Computed values

At the PBEsol level, GaBePt₂ (Fm3̄m, #225) shows a lowest zone-center optical phonon frequency (negative if imaginary) of 99.50 cm⁻¹.
According to PBEsol, SnMgO₃ (R32, #155) has a lowest zone-center optical phonon frequency (negative if imaginary) of 193.9 cm⁻¹.
At the PET-OMat-S (machine-learned potential) level, Ga₃InP₃Sb (Pmm2, #25) shows a lowest zone-center optical phonon frequency (negative if imaginary) of 51.33 cm⁻¹.
At the MACE-MPA-0+D3(BJ) (machine-learned potential) level, Hg₂K₂PSb (P6̄m2, #187) shows a lowest zone-center optical phonon frequency (negative if imaginary) of -37.16 cm⁻¹.
According to LDA, ordered Si₀.₅Sn₀.₅ (Pmma, #51) (-3% strain along the [010] axis, no transverse cell relaxation) (remark: doubtful: the k-mesh, or the interpolation on it, may be too coarse) has a lowest zone-center optical phonon frequency (negative if imaginary) of -46.00 cm⁻¹.
At the PBEsol level, TiZrBa₂O₆ (P4/mmm, #123) shows a lowest zone-center optical phonon frequency (negative if imaginary) of -274.7 cm⁻¹.
At the optB88-vdW level, PtNiAl2 (P4/mmm) (+2.25% shear strain between [010] and [001]) shows a lowest zone-center optical phonon frequency (negative if imaginary) of 89.51 cm⁻¹.
According to r2SCAN, B₂NP (P3m1, #156) has a lowest zone-center optical phonon frequency (negative if imaginary) of 286.4 cm⁻¹.